Computed values

We ran r²SCAN on Ru on Al's site in InAl3As4 (P-43m) (an ordered alloy) and found that its QTAIM charge of the Ru atom with the defect in the +1 charge state is 0.17 e, its QTAIM charge of the Ru atom with the defect in the 0 charge state is 0.17 e and its QTAIM charge of the Ru atom with the defect in the -2 charge state is 0.08 e.
When Ru on Si's site in HfSiO4 (I41/amd) is calculated with r²SCAN (remark: this charge state isn't settled), the QTAIM charge of the Ru atom with the defect in the +1 charge state is 1.93 e, the QTAIM charge of the Ru atom with the defect in the 0 charge state is 1.70 e and the QTAIM charge of the Ru atom with the defect in the -2 charge state is 1.14 e.
We ran r²SCAN on Ru at the Al position in Ga₇AlAs₈ (gallium aluminum arsenide) (F4̄3m) (alloy with ordered site occupancies) (remark: this charge state isn't settled) and found that its QTAIM charge of the Ru atom with the defect in the -1 charge state is 0.02 e.